Computed values

Crystal & System & Theory & Remark & Free-surface segregation energy from a substitutional site in bulk MoSi2 (negative if bound) (solute on the MoSi2 fracture surface) [eV] \\
\hline
Cu replacing Si at the coincidence interface between tetragonal MoSi2 (110) and β-phase Si3N4 (0001) & 0.53 nm² of interface per solute atom, surface cell ratio 3:1, relative rotation 29.9°, residual Si3N4 strain 3.1% / 2.8% & r2SCAN & not checked against measurements; an idealized interface, with no sites tried inside the Si3N4; the fracture surfaces are metastable & -0.78 \\